Calculated properties

crystal  symmetry  system  functional  remark  ²⁹Si a_iso [MHz]  axial spin-dipolar term b of the ²⁹Si A-tensor (A∥ = a_iso + 2b) [MHz]
diamond cubic Si  Fd-3m  C on Si's site next to Zn on Si's site, charge -1, spin 1/2, about Cs symmetry, nucleus: Si with 4 Si at 2.36 to 2.38 Å, 3.9 Å from the atom with the most spin, mean of 2 alike  DD-PBE0 on HSE06 geometries  the isotropic part lacks core polarization  -15.6  -4.42